{"compound": "rhombohedral ScAl3O6", "space_group": "R3, rhombohedral", "method": "PBE", "density [g/cm³]": 3.886, "mean distance to the nearest neighbour [Å]": 1.900, "lattice constant a [Å]": 4.958, "lattice constant c [Å]": 13.36, "mean distance from the Sc site to its 6 nearest neighbours [Å]": 2.125}
{"compound": "trigonal In2AlAsSb2", "space_group": "P3m1, trigonal", "method": "PBE", "density [g/cm³]": 4.974, "mean distance to the nearest neighbour [Å]": 2.673, "lattice constant a [Å]": 4.494, "lattice constant c [Å]": 10.97, "mean distance from the Al site to its 4 nearest neighbours [Å]": 2.669}
{"compound": "SiPd", "space_group": "P63/mmc", "method": "PBEsol", "density [g/cm³]": 7.265, "mean distance to the nearest neighbour [Å]": 2.493, "lattice constant a [Å]": 3.650, "lattice constant c [Å]": 5.331, "mean distance from the Pd site to its 6 nearest neighbours [Å]": 2.493, "experiment": "SiPd (MnP type, Pnma): density = 7.76 g/cm³"}
{"compound": "orthorhombic Sr2ZnBi2", "space_group": "Ibam, orthorhombic", "method": "PBE", "density [g/cm³]": 6.369, "mean distance to the nearest neighbour [Å]": 3.031, "lattice constant a [Å]": 7.083, "lattice constant b [Å]": 13.92, "lattice constant c [Å]": 6.964, "mean distance from the Sr site to its 8 nearest neighbours [Å]": 3.467}